Computed values

[GFN1-xTB (tight binding)] Ga4P3Bi (I-42m): elastic constant C44 = 35.96 GPa, Poisson's ratio (Hill average) = 0.285, longitudinal speed of sound in a polycrystal = 4.508 km/s, transverse speed of sound in a polycrystal = 2.470 km/s, elastic Debye temperature = 277.8 K
[SevenNet-0 (machine-learned potential)] OsAl2B2 (P4/mbm): elastic constant C44 = 56.66 GPa, Poisson's ratio (Hill average) = 0.354, longitudinal speed of sound in a polycrystal = 6.478 km/s, transverse speed of sound in a polycrystal = 3.081 km/s, elastic Debye temperature = 472.5 K
[optPBE-vdW] Ba3FeSn2O9 (barium iron tin oxide) (P-3m1), -1.6% [11-20] uniaxial strain: calculated band gap = 0.0 eV
[HSE06 hybrid DFT] ZnZrO3 (zinc zirconium oxide) (I4/mcm): energy of formation = -2.4 eV/atom
[DFT-LDA] intermetallic MgPd3Cu2 (P-3m1): volume = 13 Å³/atom
[PET-MAD-S 1.6 (machine-learned potential)] V5AgC2 (vanadium silver carbide) (Immm): lowest optical phonon at the zone centre (negative if imaginary) = 109.8 cm⁻¹
[r2SCAN meta-GGA] In3GaP4 (indium gallium phosphide) (Amm2), +2.25% (001) biaxial strain (remark: without LO-TO splitting): top optical phonon = 337 cm-1
[DFT (PBEsol)] Zr2Co2Li (Immm), -2% uniaxial strain along [010]: energy relative to the unstrained cell = 3.040 meV/atom, uniaxial stress, positive in tension = -2.958 GPa
[evGW0@PBEsol] Zn3P2O8 (P-1), -0.75% [010] uniaxial strain: calculated smallest direct gap = 6.404 eV
[r2SCAN meta-GGA] intermetallic TaW3 (Immm), -3% (100) biaxial strain: longest distance from W to its first shell of neighbours = 2.763 Å, strain normal to the (100) plane = 2.562 %
[TASK] Sr2Pt4SnGeSi2 (P-4m2): density of states within about 0.2 eV of the Fermi level = 0.361 states/eV per atom
[r2SCAN meta-GGA] Ca2ScTaO6 (P4/mmm), on the lattice of Sr2ScTaO6: calculated smallest direct gap = 2.475 eV
[MACE-MPA-0 (machine-learned potential)] FeCSi (C2/m) (remark: not the ground state; doubtful: it relaxed to a cell whose proportions differ from the given one's by over 8%): volume = 9 Å³/atom
[r2SCAN meta-GGA] Zr2RuPt3Si4 (P-4m2), at 10 GPa: lattice constant a = 3.855 Å, lattice constant c = 10.29 Å, density = 10.65 g/cm³, mean distance to the nearest neighbour = 2.460 Å, shortest distance from Zr to its first shell of neighbours = 2.876 Å, longest distance from Zr to its first shell of neighbours = 3.066 Å
[optB88-vdW] Zr2Hf2Se7Te (Cm), +2% [001] uniaxial strain: density of states within about 0.4 eV of the Fermi level = 0.170 states/eV per atom
[PET-OMat-S (machine-learned potential)] LaIr2SnSi (lanthanum iridium tin silicide) (I4mm): bulk modulus = 120 GPa
[r²SCAN+rVV10] PdNiRb2Cs2Se4 (Pmm2): energy of formation = -1.0 eV/atom
[HSE06 hybrid DFT] KLiZnS2 (potassium lithium zinc sulfide) (I-4m2): calculated band gap = 3.6 eV
[r2SCAN meta-GGA] intermetallic Ag3Pd5 (C2/m), ordered C2/m structure with 54% unlike-atom pairs: energy relative to the Imm2 order = -0.823 meV/atom
[AM05] rock-salt SnSe, +2.25% (111) biaxial strain: energy relative to the unstrained cell = 6.641 meV/atom, mean in-plane stress, positive in tension = 1.706 GPa
[r2SCAN meta-GGA] Mg2SSe (Pmmn): energy of formation = -1.6 eV/atom
[BEEF-vdW] intermetallic MnNi2 (Immm) (remark: not the ground state; doubtful: it relaxed to a cell whose proportions differ from the given one's by over 8%): density of states within about 0.2 eV of the Fermi level = 1.540 states/eV per atom, mean Fermi velocity = 1.904 10⁵ m/s, spin polarisation near the Fermi level = -8.04 %, largest spin moment on one atom = 3.305 μB
[SCAN+rVV10] intermetallic Ag2Al3 (I4/mmm): density of states within about 0.2 eV of the Fermi level = 0.221 states/eV per atom
[DFT (PBEsol)] intermetallic SrAg3 (R-3m) (remark: without LO-TO splitting): top optical phonon = 167 cm-1
[rVV10] C30H10F6N2O4S2 (P21/c): lowest optical phonon at the zone centre (negative if imaginary) = 35.36 cm⁻¹
[DFT (PBEsol)] TaCoIr (P63/mmc): volume = 14 Å³/atom
[DFT (PBEsol)] Fe3Co4Ni5 (Pmm2), +0.5% biaxial strain in the (001) plane: volume = 11 Å³/atom
[PET-MAD-S 1.6 (machine-learned potential)] intermetallic YPd2Sn2 (I4/mmm): energy of formation = -0.7 eV/atom
[PET-MAD-S 1.6 (machine-learned potential)] Cu2SnP2 (copper tin phosphide) (P-3m1) (remark: without LO-TO splitting): top optical phonon = 307 cm-1
[DFT (PBEsol)] layered perovskite MoSr2O4: volume = 14 Å³/atom
[HSE06 hybrid DFT] UFeS3 (uranium iron sulfide) (Cmcm) (remark: doubtful: it relaxed to a cell whose proportions differ from the given one's by over 8%): calculated band gap = 1.5 eV
[HSE06 hybrid DFT] Rb2FeF5 (rubidium iron fluoride) (P4/mmm): lattice constant a = 6.308 Å, lattice constant c = 3.966 Å, density = 3.386 g/cm³, mean distance to the nearest neighbour = 2.195 Å